Computed values

Compound	Space group	Functional	Remark	Enthalpy of formation [eV atom⁻¹]
hexagonal SnCuNi$_2$	#194	GGA-PBEsol	-	-0.03
trigonal PtVTe$_4$	#164	LDA	-	-0.33
MgZn4SeTe4	Imm2	r²SCAN	-	-0.72
tetragonal SnZr$_2$	#139	RPA@PBEsol	doubtful: it includes the strain energy of another functional's geometry	-0.51
trigonal Zn$_8$S$_3$SeTe$_4$	#156	BLYP	doubtful: it includes the strain energy of another functional's geometry	-0.60
AgAlSiS4	I-4	LDA	-	-0.90
trigonal Sr$_2$SiN$_2$F$_2$	#164	LDA	doubtful: it includes the strain energy of another functional's geometry	-2.17
tetragonal TaTlK$_2$Se$_4$	#121	TPSS	-	-0.96
rhombohedral Hf$_3$ON	#160	MACE-MPA-0 (machine-learned potential)	-	-1.77
trigonal Ag$_2$LaSrP$_2$	#164	r²SCAN+SOC	-	-0.91
tetragonal SrCs$_2$F$_4$	#139	HSE	-	-3.29
rhombohedral NaGeSb	#160	GGA-PBEsol	-	-0.18
orthorhombic AlIn$_2$BP$_4$	#38	HSE	doubtful: it includes the strain energy of another functional's geometry	-0.20
orthorhombic TaLu$_2$YO$_7$	#63	r²SCAN	-	-3.70
tetragonal PtTl$_2$Br$_5$F	#107	GGA-PBEsol	-	-0.85
tetragonal Pd$_4$Mn$_4$Ge	#139	HSE	not the ground state	-0.47
cubic IrNbTaHf	#216	r²SCAN	-	-0.47
trigonal ZnCo$_2$ScGe$_2$	#164	HSE	doubtful: it includes the strain energy of another functional's geometry	-0.21
hexagonal LaCuMg	#189	r²SCAN+SOC	-	0.06
rhombohedral In$_2$GaNaCl$_6$	#148	mBEEF	-	-1.27
ZrTi3	Cmcm	PET-OMat-S (machine-learned potential)	-	0.05
KBiS2	P-3m1	HSE	-	-0.78
orthorhombic SrCs$_2$I$_3$Cl	#71	LDA	doubtful: it includes the strain energy of another functional's geometry	-2.02
monoclinic Sn$_3$ZrTe$_8$	#10	rev-vdW-DF2	doubtful: it includes the strain energy of another functional's geometry	-0.26
tetragonal Cu$_4$TiSc$_3$	#123	AM05	doubtful: it includes the strain energy of another functional's geometry	-0.17
tetragonal CdZnMg$_2$Te$_4$	#82	r²SCAN	-	-0.80
tetragonal Ag$_6$Sc$_2$Mg$_3$Ca	#107	r²SCAN+D3(BJ)-ATM	-	-0.23
tetragonal PtIr$_3$Ge$_4$	#123	HSE	doubtful: it includes the strain energy of another functional's geometry	-0.07
Cu2NiSiSe4	Fmm2	HSE	doubtful: it includes the strain energy of another functional's geometry	-0.41
rhombohedral Ga$_3$InZn$_2$O$_8$	#166	LDA	-	-2.02
monoclinic In$_3$AsS$_2$Se$_4$	#8	LDA	-	-0.47
tetragonal ZnCd$_3$Mg$_2$Se$_6$	#115	optB88-vdW	doubtful: it includes the strain energy of another functional's geometry	-0.86